Q: What does LAK on r2SCAN geometries give for a Ga atom (bonded to 4 O; 3.88 Å from the defect) at interstitial H (charge -1; as H on metal; nearest metals Ga at 1.6 Å, Zn at 1.9 Å, Ga at 3.0 Å, Ga at 3.3 Å and Ga at 3.6 Å) in amorphous gallium-zinc oxide (2:1 Ga:Zn) (remark: such values missed their lab check; a learned potential made the glass; usually not the lowest form at this charge; includes a lasting rearrangement of the glass)?
A: The quadrupole coupling C_Q of ⁷¹Ga is 17.0 MHz.